Computed values

Formula & Space group & Case & Theory & Remark & Result \\
\hline
Cd2Zn3O5 & Cm & -1.2% uniaxial strain along [100] & PET-MAD-S 1.6 (machine-learned potential) & - & lowest optical phonon frequency at Γ (imaginary shown as negative) 56.12 1/cm \\
Al$_{2}$GaN$_{3}$ & I-4m2 & at p = 1.5 GPa & r²SCAN & - & volume change -0.730 % \\
CuZrTi$_{4}$ & P4/mmm & - & vdW-DF2 & - & ΔH$_{f}$ -0.03 eV/atom \\
Sc4AuZn3 & P4/mmm & - & BEEF-vdW & - & calculated E$_{gap}$ 0.00 eV \\
AgLuMg$_{2}$ & F-43m & - & r²SCAN & - & electron-phonon interaction constant lambda 0.297; mean free path l$_{e}$ of conduction electrons at 300 K 9.525 nm \\
Zn$_{2}$Rb$_{2}$AsSb & P-6m2 & - & PBEsol & - & atomic volume 30.5 A^3/atom \\
Ta$_{2}$CB & P-3m1 & - & LDA & - & ΔH$_{f}$ -0.15 eV/atom \\
Y3LiAl2 & P4/mmm & - & PET-MAD-S 1.6 (machine-learned potential) & - & lowest optical phonon frequency at Γ (imaginary shown as negative) 78.16 1/cm \\
Ni$_{2}$SrSi & R-3m & - & PBEsol & - & Debye temperature (elastic) 336.4 K \\
atokite (SnPd$_{3}$) & - & biaxially strained by +2% in the (110) plane & vdW-DF3-opt1 & - & lowest optical phonon frequency at Γ (imaginary shown as negative) 100.7 1/cm \\
Cd2GeSiAs4 & I-4 & - & PBEsol & - & ΔH$_{f}$ -0.08 eV/atom \\
Ac$_{2}$SH$_{4}$ & R-3m & - & HSE06 & doubtful & conduction-band effective mass 0.65 m0 \\